DFT results

crystal & symmetry & theory & remark & formation energy from the elements [eV per atom] \\
\hline
BeAg2SiSe4 & No. 82 & LAK & - & -0.5 \\
FeCoPI & Pmm2 & r2SCAN & doubtful: it includes the strain energy of another functional's geometry & 0.1 \\
SnGeSe$_{4}$ & P2/m & rev-vdW-DF2 & - & -0.2 \\
ZrAg$_{2}$In & Fm$\bar{3}$m & BEEF-vdW & doubtful: it includes the strain energy of another functional's geometry & -0.1 \\